compound; space group; functional; result; experiment
Li1 O3 U1; R3c, #161; r²SCAN; "density 7.62 g/cm³; energy above competing phases -33 meV/atom; cohesive energy 6.30 eV/atom"; -
CsHf2As3; P-3m1; r2SCAN+rVV10; "density 7.84 g/cm³; energy above competing phases -12 meV/atom; cohesive energy 4.89 eV/atom; states at Fermi level 0.20 per eV per atom"; -
H3 Na1 O6 Sn2; Cm, #8; r2SCAN+rVV10; "density 4.70 g/cm³; energy above competing phases 44 meV/atom; cohesive energy 4.29 eV/atom"; -
Al1 O4 V1; Cmcm, #63; r2SCAN+rVV10; "density 3.69 g/cm³; energy above competing phases 11 meV/atom; cohesive energy 6.22 eV/atom"; -
Al1 In2 N3; Imm2, #44; r²SCAN; "density 6.05 g/cm³; energy above competing phases 52 meV/atom; cohesive energy 4.35 eV/atom"; -
S28 Ti15; P312, #149; r2SCAN+D4; "density 3.17 g/cm³; energy above competing phases 15 meV/atom; states at Fermi level 0.40 per eV per atom"; -
Ge1 La1 Ru1; Pnma, #62; r²SCAN; "density 8.52 g/cm³; energy above competing phases 62 meV/atom; cohesive energy 5.38 eV/atom; states at Fermi level 0.65 per eV per atom"; -
Tm2CuAl; P4/mmm; r²SCAN; "density 8.49 g/cm³; energy above competing phases 31 meV/atom; states at Fermi level 0.57 per eV per atom"; -
NiAs-type MnSe; -; r²SCAN; "density 5.63 g/cm³; energy above competing phases 13 meV/atom"; MnSe (α, NaCl type, Fm-3m): density 5.47 g/cm³ (X-ray lattice constant)
Al2 O4 V1; P4₁22, #91; r²SCAN; "density 4.21 g/cm³; energy above competing phases 36 meV/atom; cohesive energy 6.31 eV/atom"; -
Ca1 Mg1 P2 Zn1; P2/m, #10; r²SCAN; "density 3.15 g/cm³; energy above competing phases 6 meV/atom; cohesive energy 3.40 eV/atom"; -
Ag3 Li1 O4; P2₁/c, #14; r²SCAN; "density 6.60 g/cm³; energy above competing phases 15 meV/atom; cohesive energy 3.21 eV/atom"; -